DFT results

Ti(NH3)Br* → Ti(NH2)Br* + H* on N/Ti-terminated TiN(100) / rev-vdW-DF2 (remark: this method puts whole depositions too far uphill) / reaction energy (each species adsorbed separately) -0.79 eV
reaction Ru(Me-amd)2(CO)2* + O* → Ru(CH3NC(CH3)NCH2)(Me-amd)(CO)2* + OH* on Ru(10-11), Me-amd: N,N'-dimethylacetamidinate / RPBE//rev-vdW-DF2 (remark: this method puts whole depositions too far uphill) / reaction energy (each species adsorbed separately) 0.35 eV
reaction Co(Cp)* + H* → Co* + CpH* on Co(0001) / r2SCAN+rVV10//rev-vdW-DF2 (remark: this method puts whole depositions too far uphill) / reaction energy (each species adsorbed separately) 0.71 eV
non-crystalline SiO2 with 4.1 surface OH groups per square nanometer, reaction [CHO2]* + Ru(tmm)(CO)3 → [CHO2]Ru(tmm)(CO)2* + CO (Ru(tmm)(CO)3 = tricarbonyl(trimethylenemethane)ruthenium) at a full inhibitor layer of HCOOH (bound by HCOOH + OH* → CHO2* + H2O; 4.1 per nm²), 1.45 nm² cell / ωB97M-V//r2SCAN+rVV10 (remark: not checked against measurements; one patch of a glass that a learned potential made; the slab has a lower form) / reaction energy (from the separated reactants to the adsorbed products) 0.72 eV
the reaction Mo(NH)F3* → Mo(HF)NF2* on Mo/N-terminated β-Mo2N(001) / optB88-vdW//rev-vdW-DF2 (remark: this method puts whole depositions too far uphill) / reaction energy (each species adsorbed separately) 1.86 eV
fluorinated monoclinic ZrO2(-111), with 18.0 F per nm², etch step *ZrF4 + HCl(g) → *ZrF4-Cl + H (on 1 O) (HCl splitting its H-Cl bond), at a site with one Zr that starts bonded to O at 1.97, O at 1.99, O at 2.24, F at 2.02, F at 2.07, F at 2.16 and F at 2.36 Å, 1.33 nm² cell / rev-vdW-DF2//r2SCAN+rVV10 (remark: not checked against measurements; the product is barely a minimum; the surface is metastable, as it has a lower form) / reaction energy (from the separated reactants to the product) 1.21 eV
amorphous Si3N4 with surface concentrations [F] = 4.3 nm⁻² and [NH] = 4.3 nm⁻², etch step (*N)2SiF2 + HF(g) + NH3(g) → (*N)SiF3 + *NH + NH3(g) (HF breaking the Si-N back bond, with NH3 as the proton's relay; once the site has reacted with 1 HF), at the Si that starts bonded to F at 1.58, F at 1.58, N at 1.72 and N at 1.74 Å, whose 1.72 Å bond breaks, 1.16 nm² cell / HSE06-D3(BJ)//r2SCAN+rVV10 (remark: not checked against measurements; its edge-sharing tetrahedra may be unusually reactive; one patch of a glass that a learned potential made; one site of one small amorphous model; the surface is metastable, as it has a lower form) / reaction energy (from the separated reactants to the separated products) -0.93 eV / reaction energy (from the separated reactants to the adsorbed products, before desorption) -1.35 eV
the reaction CH2CHCHCH2* → CH2CHCHCH* + H* on Si-terminated tetragonal MoSi2(112) / RPBE//rev-vdW-DF2 (remark: not checked against measurements) / reaction energy (each species adsorbed separately) 0.41 eV
*SiH4 → *SiH3 + *H on Mo(110) predosed with chlorine to 8.9 atoms nm⁻², 1.12 nm² cell / r2SCAN+rVV10//rev-vdW-DF2 (remark: not checked against measurements; an adsorbed state may be short-lived; it may split as it lands; the layer rearranges into a higher form than its reference, and a lower one may exist) / reaction energy (each species adsorbed separately) -0.14 eV
SiCHCH2(ads) → CH2CH(ads) + Si(ads) on the Cu(111) surface / optB88-vdW//rev-vdW-DF2 (remark: not checked against measurements) / reaction energy (each species adsorbed separately) 0.95 eV
the reaction (CH3)3CNH* → (CH3)3CN* + H* on W(110) / RPBE//rev-vdW-DF2 (remark: not checked against measurements) / reaction energy (each species adsorbed separately) -1.15 eV
reaction Al(N(CH3)2)3* + Ti(N(CH3)2)2Cl2* → Al(N(CH3)2)3Cl* + Ti(N(CH3)2)2Cl* on Al-terminated Al3Ti(110) / r2SCAN+rVV10//rev-vdW-DF2 (remark: this method puts whole depositions too far uphill) / reaction energy (each species adsorbed separately) 0.33 eV